At the r2SCAN+rVV10 level, wurtzite AlN with B on 4.17% of the cation sites ((0001) film at +2% biaxial strain, one quasi-random Al46B2N48 cell, uniform polarization reversal through the layered hexagonal structure) shows an average volume per cation in the transition-state structure of 18.66 Å3, a c/a (TS) of 1.387 and a calculated band gap (at the transition state) of 3.93 eV.

According to r2SCAN+rVV10, layered hexagonal (held flat) Ga0.75Sc0.25N with Gd on 4.17% of the cation sites (stress-free, one quasi-random Ga34Sc12Gd2N48 cell) has a cell volume normalised by the number of cation sites of 23.64 Å3 and a unit-cell c/a ratio of 1.336.

At the r2SCAN+rVV10 level, Ta/N co-substituted polar orthorhombic Hf0.5Zr0.5O2, Ta at 6.25% of the cation sublattice and N at 3.12% of the anion sublattice (stress-free cell, one SQS of composition Hf15Zr15Ta2O62N2, uniform +P to -P reversal, polar ↔ spacer layers) (remark: another path to the same state is lower) shows an average volume per cation in the transition-state structure of 35.56 Å3 and a calculated band gap (at the transition state) of 4.17 eV.

According to r2SCAN+rVV10, wurtzite-type Al0.67Sc0.33N with lanthanum substituted on 16.7% of the cation sites ((0001) layer under equibiaxial strain of 0%, one Al24Sc16La8N48 special quasi-random cell, domain-wall-free polarity inversion through the h-BN-like layered structure) has an average volume per cation in the transition-state structure of 24.59 Å3, a c/a (TS) of 1.424 and a calculated band gap (at the transition state) of 1.56 eV.

According to r2SCAN+rVV10, wurtzite AlN with Sc on 33.3% of the cation sites, with the dopants filling adjacent basal planes in turn (stress-free, Al32Sc16N48 cell) has a cell volume normalised by the number of cation sites of 23.23 Å3, a unit-cell c/a ratio of 1.591 and an internal parameter u averaged over the cell of 0.3840.

At the r2SCAN+rVV10 level, zinc blende AlN with Ga on 8.33% of the cation sites (stress-free, one quasi-random Al44Ga4N48 cell) shows a cell volume normalised by the number of cation sites of 20.94 Å3.

According to r2SCAN+rVV10, polar orthorhombic (Pca21) Hf0.5Zr0.5O2 with Mg on 3.12% of the cation sites and compensating vacancies on 1.56% of the O sites ((001) film at +2% biaxial strain, one quasi-random Zr16Hf15MgO63 cell) has a cell volume normalised by the number of cation sites of 34.47 Å3, an average anion off-centring along the polar direction, relative to the fluorite sites of 0.249 Å and a σin-plane, mean (+ tensile, − compressive) of 8.0 GPa.

At the r2SCAN+rVV10 level, the polar Pca2₁ phase of Hf0.5Zr0.5O2 with 3.12 cat.% Ca and compensating vacancies on 1.56% of O sites ((001)-oriented film at 0% epitaxial strain, biaxial, one Zr16Hf15CaO63 special quasirandom structure, uniform switching through the Pbcm phase, oxygen ions passing through the cation planes) shows an average volume per cation in the transition-state structure of 32.92 Å3 and a calculated band gap (at the transition state) of 3.79 eV.